Calculated properties

Y6Rh5Cu (Cmmm, no. 65), (010) face, thickness t = 21.5 Å by HISS → density of states within about 0.2 eV of the Fermi level 0.439 states/eV per atom
ordered In0.5Al0.5S (I4/mcm, no. 140), (100) face, thickness t = 7.8 Å by r²SCAN → surface energy 0.13 J/m²
ordered CdS0.6Se0.4 (Immm, no. 71), (100) face, thickness t = 3.9 Å by r²SCAN → electron affinity 3.83 eV
K2LiBO3 (C2, no. 5), neutral K-site vacancy (14-fold site), 28-atom host supercell by r²SCAN → calculated widest gap near the Fermi level 4.409 eV, calculated gap between filled and empty levels 0.000 eV
LaSbO4 (C2/c, no. 15), (001) face, thickness t = 4.1 Å by SevenNet-0 (machine-learned potential) → surface energy 0.64 J/m²
SnWMoS6 (Cm, no. 8), 2D sheet, 2 ML by rev-vdW-DF2 → ionization potential 5.48 eV
Sn2Si5C2Ge5 (P1, no. 1) by r²SCAN → lattice constant a 3.759 Å, lattice constant b 6.591 Å, lattice constant c 11.36 Å
Nb2Mo2S7Se (P3m1, no. 156) by r2SCAN+D3(BJ) → lattice constant a 3.264 Å, lattice constant c 24.61 Å
TiV2N (P4/nmm, no. 129) by r2SCAN+D3(BJ)-ATM → density of states within about 0.2 eV of the Fermi level 0.736 states/eV per atom
Co2Cu3Al2 (C2/m, no. 12) by PBEsol → volume 11.6 Å³ per atom
In2AlAs3 (Cmc21, no. 36), (110) face, thickness t = 4.1 Å by PBEsol → ionization potential 5.52 eV
WCr (Pm-3m, no. 221), (110) face, thickness t = 6.4 Å by r²SCAN → mean distance to the nearest neighbour 2.549 Å, distance between the film's outermost nuclei 4.173 Å, shortest distance between two atoms 2.525 Å
Ba2IrNiZn6 (R-3m) by LDA (remark: doubtful: it includes the strain energy of another functional's geometry) → formation energy -0.17 eV per atom
Si4C3Ge (Pmn21, no. 31), (100) face, thickness t = 8.0 Å by LDA → electron affinity 4.76 eV
YbMn2Ge2 (I4/mmm, no. 139), neutral Yb-site vacancy, 25-atom host supercell by PBEsol (remark: doubtful: the average over energy may be far from the value at the Fermi level itself, and can even change the other way) → density of states within about 0.4 eV of the Fermi level 2.255 states/eV per atom, spin polarisation near the Fermi level -12.05 %
La2Pt4Al3Sn (P-4m2, no. 115) by r2SCAN-L (remark: doubtful: it includes the strain energy of another functional's geometry) → formation energy -1.09 eV per atom
HfRhPtIn (I-4m2, no. 119) by PBEsol → formation energy -0.80 eV per atom
Ba2SrCaSe4 (P2/m), S substituting for Se (next to 3 Ba, 2 Ca and 1 Sr), 1 in 24 by r²SCAN → substitution energy -0.10 eV
MnCo2Ni (P4/mmm, no. 123) by r²SCAN (remark: doubtful: it relaxed to a cell whose proportions differ from the given one's by over 8%) → density of states within about 0.4 eV of the Fermi level 0.863 states/eV per atom, spin polarisation near the Fermi level -57.14 %, largest spin moment on one atom 3.552 μB
double perovskite Sr2ScNbO6 (P21/c, no. 14), (010) face, thickness t = 11.4 Å by HSE06 → calculated smallest direct gap 4.484 eV
Ni3PtPd3Al (C2/c, no. 15) by HSE06 → calculated band gap 0.00 eV
ZrTi3V2C6 (C2/m, no. 12), (110) face, thickness t = 8.7 Å by HSE06 → work function 3.85 eV
Ca2Ga7Ge (P-4m2), neutral Ga vacancy (site 1 of 5), 30-atom cell by r²SCAN → mean outward shift of the defect site's first shell of neighbours -0.128 Å, largest shift of a host atom 0.131 Å
WTiSn2S8 (C2/m, no. 12), neutral S self-interstitial, 24-atom cell, chemical potentials of the pure elements by PBEsol (remark: doubtful: the cell's symmetry or starting geometry may have kept it from a lower structure) → formation energy 2.11 eV